reaction Hf(cyclo[CCHCHCHCH])(NH)Cl* → Hf(NH)Cl* + cyclo[CCHCHCHCH]* on Hf/N-terminated HfN(100) | rev-vdW-DF2 (remark: this method puts whole depositions too far uphill) | reaction energy with each species adsorbed separately: 1.18 eV
gas-phase abstraction Rh(acac)(cod) + CH3 → Rh(cyclo[CH2CH2CHCHCH2CHCHCH])(acac) + CH4, acac: acetylacetonate, cod: 1,5-cyclooctadiene | transition-state theory with Eckart tunneling on PBE0-D3(BJ)//ωB97X-D3(BJ) (remark: not checked against measurements) | log10 of the high-pressure-limit rate constant (cm³ molecule⁻¹ s⁻¹) at 100 °C: -15.2 | log10 of the high-pressure-limit rate constant (cm³ molecule⁻¹ s⁻¹) at 200 °C: -14.8 | log10 of the high-pressure-limit rate constant (cm³ molecule⁻¹ s⁻¹) at 300 °C: -14.5 | log10 of the high-pressure-limit rate constant (cm³ molecule⁻¹ s⁻¹) at 400 °C: -14.2
amorphous In-Ga-O with In:Ga = 1:5, O atom (of a hydroxyl; neighbours Ga at 1.89 Å (which has 4 O), Ga at 1.90 Å (4 O); H at 1.018 Å; 1.02 Å from the defect) at interstitial H (charge +1; as a hydroxyl; nearest metals Ga at 2.3 Å, Ga at 2.5 Å, Ga at 2.6 Å, Ga at 3.0 Å and Ga at 3.2 Å) | r²SCAN (remark: such values missed their lab check; a learned potential made the glass) | ¹⁷O QCC (C_Q): 6.47 MHz | asymmetry parameter of the nuclear quadrupole interaction: 0.31
4H-silicon carbide, titanium-scandium pair (Ti_Si–Sc_Si), 4H polytype, charge 0, spin 1/2, on the quasi-cubic site of Si and the quasi-cubic site of Si, about C1 symmetry, nucleus: Sc with 4 C at 2.08 to 2.17 Å, part of the defect, 2.17 Å from the atom with the most spin | r²SCAN on HSE06 geometries | N↑ − N↓ in the atom's Voronoi cell: 0.100 electrons
the reaction N2O* → NO* + N* on Mo(110) precovered with 2.3 (Cp) per nm², 1.75 nm² cell | harmonic transition-state theory on RPBE//rev-vdW-DF2 | base-10 logarithm of the per-site reverse rate constant in s⁻¹ at 300 °C and unit coverages: -6.5 | decadic logarithm of the reactive sticking coefficient at 300 °C in the absence of blocking by the layer: 0.0
Cu(acac)2* → Cu(CH3C(O)CHC(CH2)O)(acac)* + H* on Al-terminated θ-CuAl2(001) with 1.6 CH3CH(CH2)CH3 nm⁻² preadsorbed, 1.83 nm² cell, acac: acetylacetonate | RPBE//rev-vdW-DF2 (remark: the surface itself rearranges; a bond is so stretched that an adsorbate may be little more than its pieces; the layer rearranges into a lower form than its reference; an adsorbed state may be short-lived; it may split as it lands; counts from the reactant's rearranged layer) | E_a from the adsorbed reactant: 1.20 eV
vacancy-compensated Tm-doped Pca2₁ Hf0.5Zr0.5O2, Tm on 6.25% of cation sites and vacancies on 1.56% of O sites, no applied stress, random alloy modelled by one Hf15Zr15Tm2O63 SQS, single-domain, axis convention: 1 the longest axis, 3 parallel to P on the fluorite-referenced branch | r²SCAN+rVV10 (remark: not checked against measurements) | stiffness tensor element c44: 87 GPa | stiffness tensor element c55: 83 GPa | stiffness tensor element c66: 119 GPa
O vacancy near the interface of amorphous HfO2 on monolayer MoS2, 6.1 Å deep in the a-HfO2 layer measured from interface 2, bonded to 3 Hf | HSE06+D3(BJ) (remark: one site in one model; one charge is only metastable; not converged with the cell's size; a lower structure may be missing; this method missed its lab check; includes rebonding) | vertical +1 → +2 transition level above the valence band maximum of monolayer MoS2: 1.54 eV | ionic relaxation energy in charge state +2 after a vertical transition from charge state +1: 2.10 eV | ΔQ = (Σ m_i ΔR_i²)^½ between charge states +2 and +1: 15.1 amu^½ Å
monoclinic ZrO2 [P21/c], interstitial N, net spin 0 μB at charge +5 and 1 μB at charge +4, in a metastable form at charge +5 | HISS (remark: a lower electronic state was found; one charge is never the lowest (negative U); an unsure charge correction; such values missed their lab check) | E_em for electron capture at q = +5 (vertical, if radiative): 3.76 eV
wurtzite aluminum nitride [P63mc, No. 186], carbon substitutional on aluminum (C_Al), N↑ − N↓ equivalent to 0 μB at q = -1 and 1 μB at q = -2, higher-lying local minimum at q = -1 | HSE06 (remark: it has rearranged away from the named sites; one charge is never the lowest (negative U); such values missed their lab check) | reorganisation energy λ for q = -1, starting at the q = -2 equilibrium geometry: 1.65 eV
splitting of SiH3SiHSiH3* into SiH3SiH* + SiH3* on the mixed silicon/titanium-terminated Ti5Si3(0001) surface | rev-vdW-DF2 (remark: not checked against measurements; the program warned about an electronic state) | reaction energy with each species adsorbed separately: -1.16 eV
Mo diffusion in bulk Rh | RPBE (remark: the same calculation in r2SCAN missed its lab check) | Mo_Rh–V_Rh pair migration barrier: 2.06 eV
cyclo[C(CH3)(SiI2)CHCHCHCH]* splitting into (MeCp)* and SiI2* on ScSi(010) (Sc/Si termination, axes c < a < b) | harmonic transition-state theory on rev-vdW-DF2 (remark: this method missed its lab check on barriers; a pose with a barely broken bond is lower; the path may rise further; only an estimate, as no saddle converged; a reactant or product has no intact minimum; further bonds break past the saddle) | log10 k_fwd (s⁻¹) at 200 °C: 8.4 | log10 k_fwd (s⁻¹) at 300 °C: 8.9 | log10 k_fwd (s⁻¹) at 400 °C: 9.3
gaseous Ta(OH), name: hydroxotantalum | binary-encounter-Bethe (BEB) theory on G0W0 levels//ωB97X-D3(BJ) (remark: not checked against measurements) | peak total electron-impact ionisation cross-section: 9.46 Å² | E(σ_max) for electron-impact ionization: 55 eV
α-cristobalite SiO2(101) with a single-silanol density of 4.9 nm⁻², band of the skeletal bend at CH bonded to two C and Ru (mixed with the bend of CH bonded to two C and Ru; skeletal bend at Ru bonded to five C and two O; the higher in wavenumber of 2 such; one mode per cell) at the reacting site before the step O-Ru(EtCp)* + N2H4 → O-Ru(NHNH2)* + EtCpH (earlier: Ru(EtCp)(dmpd) binds at O-H and loses dmpd as Hdmpd; dmpd = 2,4-dimethylpentadienyl), cell area 1.6 nm² | rev-vdW-DF2 (remark: not checked against measurements) | per-cell infrared absorption intensity for light polarized normal to the surface: 0.2 km/mol
Y-doped GaSb (F-43m, 5.5×10²⁰ cm⁻³, 3.12% of Ga sites substituted), neutral-dopant supercell, cell held at the pristine r2SCAN+rVV10 lattice, point symmetry 3m at the site, spin-orbit coupling omitted | r²SCAN (remark: not checked against measurements; another form is close in energy, and other methods may prefer it) | center of gravity of the yttrium d level in the conduction band referenced to the valence band maximum: 1.04 eV | onset of the Y d band within the conduction band, measured from the valence band top: 0.84 eV | E_max(Y d level in CB) − E_v: 1.15 eV | fractional occupation of the Y d level in the conduction band: 0.0 % | fraction of the conduction-band Y d level localized on Y: 30 %
Cl loss from WO2Cl2* to give WO2Cl* and Cl* on the Si-terminated (112) facet of tetragonal-phase WSi2 already carrying 12.1 O adatoms per nm², surface cell area 1.24 nm² | harmonic transition-state theory on optB88-vdW//rev-vdW-DF2 (remark: the same calculation in rev-vdW-DF2 missed its lab check on clean surfaces' barriers; the saddle has no imaginary mode on a rigid slab; the surface itself rearranges; the layer rearranges into a higher form than its reference, and a lower one may exist; may include a further rebuilding of the surface; may be too fast, as any rise to the separated fragments isn't counted) | decadic logarithm of the reactive sticking coefficient at 300 °C in the absence of blocking by the layer: -6.5
amorphous In-Zn-O with In:Zn = 1:2, O atom (bonded to 1 In and 3 Zn at 2.01 to 2.17 Å), non-defective cell, melt-quench realization 6 | r²SCAN with semicore states (remark: such values missed their lab check; a learned potential made the glass) | ¹⁷O QCC (C_Q): -1.03 MHz
Si0.5Ge0.5(100), with OH on each dimer's Si and H on its Ge, on alternate sides of the row, surface Si atom (bonded to O, Si and Ge, and to C of the adsorbate; 1.5 Å below the adsorbate-free surface's top heavy atom) beside reacted CO (inserted into a surface Ge-Si bond), coverage 0.82 per nm² | PBEsol ΔSCF on r²SCAN+rVV10 geometries (remark: one random arrangement of the alloy; other products may be lower) | Si 2p3/2 BE (vs. E_vac of the adsorbate-free surface, one-point calibration to experiment): 104.50 eV | E_B(Si 2p3/2) − E_B(substrate Si 2p3/2): 0.73 eV
amorphous In-Ga-O with In:Ga = 1:1, In atom (bonded to 5 O; 2.80 Å from the defect) at an O vacancy (charge +2; the missing O was bonded to 3 In and 1 Ga; nearest metals In at 2.3 Å, Ga at 2.4 Å, In at 2.6 Å, In at 2.8 Å and In at 3.8 Å) | LAK on r²SCAN geometries (remark: such values missed their lab check, which had only other elements; a learned potential made the glass; the sign means little, as η is near 1) | ¹¹⁵In quadrupolar coupling constant C_Q: 436 MHz
rearranged form of amorphous Al2O3 with F, recoil ejection of AlF2 from the surface, kick along the outward normal to the group AlF2 as a whole with ligands that it shared with its neighbours, which has 4 Al-O and 2 F-Al bonds to the surface and whose Al lies 2.99 Å below the highest atom, 1.11 nm² cell at 0 K, one trajectory after a recoil of 22.45 eV | r²SCAN molecular dynamics (remark: a learned potential made the glass) | increase in potential energy at t = 57.02 fs: 11.87 eV | increase in potential energy at t = 69.46 fs: 12.34 eV | increase in potential energy at t = 80.54 fs: 13.60 eV | increase in potential energy at t = 95.97 fs: 14.33 eV | increase in potential energy at t = 110.27 fs: 14.56 eV | increase in potential energy at t = 124.94 fs: 15.16 eV
H interstitial near the interfaces of HfO2 on SiO2 on Si(001), 2.0 Å into the amorphous HfO2 from interface 3, the second interface of SiO2 with HfO2, bonded to 1 O at charge +1, bonded to 2 Hf at charge -1, Fermi level at the VBM of Si, against H2 molecules | HSE06 (remark: one site in one model; its depth differs with its charge; not checked against measurements) | E^f (q = -1): 0.78 eV
Ta2N [P-3m1], free-standing 1.17 nm thick (01-11) film, 15 atomic layers, both faces Ta-terminated and cut 0.18 Å above the next N layer, 300 K, current along [2-1-10] | r²SCAN (remark: not checked against measurements) | ballistic conductance per unit width: 10.3 G₀/nm | G_ballistic/A: 0.680 ×10¹⁵ S/m² | ballistic G/A as a fraction of the bulk value: 0.966 | conductivity normalised by its bulk value at the same constant τ: 0.673
an N vacancy near the interface of pseudomorphic Al0.5Ga0.5N on GaN(0001), 0.9 Å into the GaN from interface 2, the N face, (000-1), of GaN against Al0.5Ga0.5N, at a site bonded to 1 Al + 3 Ga | HSE06 (remark: one site in one model; a metastable level; this method missed its lab check) | optical (vertical) defect level for charge +2 → +1, referenced to the valence band edge of GaN: 1.47 eV | ionic relaxation energy in charge state +1 after a vertical transition from charge state +2: 1.02 eV | optical (vertical) defect level for charge +1 → +2, referenced to the valence band edge of GaN: -0.43 eV | ionic relaxation energy in charge state +2 after a vertical transition from charge state +1: 0.87 eV | ΔQ = (Σ m_i ΔR_i²)^½ between charge states +2 and +1: 3.5 amu^½ Å
single F atom inserted into amorphous W4N, average over structural realizations | r²SCAN (remark: not checked against measurements; a most stable site has a host atom moved to another place, and a lower one may have been missed; an unconverged hop may be higher; the glass itself settled at a site, which makes this unsure; a cell of the glass isn't fully settled; the settled glass's own saddles weren't calculated, which makes the barrier unsure; a learned potential made the glass) | zero-point vibrational energy correction to the activation energy of diffusion: -0.01 eV
bare θ-TaN(0001), ending in Ta, ordered monolayer of the amine C6H7N (R-NH2 → RNH2*, R = phenyl), 3.84 molecules per nm², 2 per cell | r²SCAN+rVV10 on rev-vdW-DF2 geometries (remark: not checked against measurements) | Φ_bare: 5.24 eV
the gas-phase silylation VOCl3 + SiH2Cl2 → VO(SiHCl2)Cl2 + HCl | PBE0-D3(BJ)//ωB97X-D3(BJ) (remark: not checked against measurements) | H(TS) − H(separated reactants) at 298 K on the singlet (S = 0) surface: 140.6 kJ/mol
β-phase Si3N4 (0001) surface with areal densities of 6.0 NH2/nm² and 6.0 NH/nm², band of the wag of NH2 bonded to two Si (one mode per cell) at the reacting site after the step N-H* + MoF6 → N-MoF5* + HF, cell area 1.5 nm² | r²SCAN+rVV10 (remark: not checked against measurements; other bonds also changed, which the equation doesn't show; the product may have lower forms) | per-cell infrared absorption intensity for light polarized normal to the surface: 17 km/mol
cleavage of the Si-Si linkage in the Si cluster model SiH3-SiH3 by H2O in aqueous solution, 1 extra explicit H2O, pure water, direct path, no adduct | ωB97M-V/SMD//B3LYP-D4 (remark: this method missed its lab check) | Δ‡G at 25 °C (greatest increase from the reactants or any preceding local minimum): 154.2 kJ/mol | base-10 logarithm of the per-bond Eyring rate (s⁻¹) in neat water at 25 °C: -14.2
amorphous In-Ga oxide (In:Ga = 2:1), O atom (bonded to 2 In and 2 Ga; 3.36 Å from the defect) at an O vacancy holding one H (charge +1; as H on metal; the missing O was bonded to 1 In and 2 Ga; nearest metals In at 1.6 Å, Ga at 1.9 Å, Ga at 3.2 Å, In at 3.2 Å and Ga at 3.3 Å) | r²SCAN (remark: such values missed their lab check; a learned potential made the glass; includes a lasting rearrangement of the glass) | ¹⁷O QCC (C_Q): 1.83 MHz | asymmetry parameter of the nuclear quadrupole interaction: 0.83
bare Al(111), ordered monolayer of the amine C6H7N (R-NH2 → RNH2*, R = phenyl), 3.63 molecules per nm², 1 per cell | rev-vdW-DF2 (remark: this kind of calculation missed its lab check; such tilts were far too large) | θ_tilt of the chains (vs surface normal): 48 deg
gas-phase dissociation Ti(allyl)Cl3 → TiCl3 + allyl | CCSD(T)//ωB97X-D3(BJ) (remark: not checked against measurements; some of this molecule's thresholds have a large triples correction) | bond cleavage energy at 0 K: 2.03 eV